DFT results

Calculations on the reaction Mo((CH3)3CN)2(N(CH3)2)2* → Mo((CH3)3CN)2(N(CH3)2)* + N(CH3)2* on Mo(321) precovered with 1.8 (CH3)3CN per nm² (supercell area of 1.67 nm²) with rev-vdW-DF2 yield a Mo-N distance in the transition state (breaking bond) of 2.70 Å, a magnitude of the transition state's imaginary frequency (rigid slab) of 167 cm-1, a net Bader charge on the adsorbate in the transition state of -1.74 e and a zero-point correction to the forward barrier of -0.13 eV.
Calculations on Mo(CH3NCH2)* dissociation to Mo* + CH3NCH2* over Si-terminated Mo5Si3(110) with rev-vdW-DF2 yield a Mo-N distance in the transition state (breaking bond) of 3.74 Å, a magnitude of the transition state's imaginary frequency (rigid slab) of 51 cm-1, a net Bader charge on the adsorbate in the transition state of -1.01 e and a zero-point correction to the forward barrier of -0.04 eV.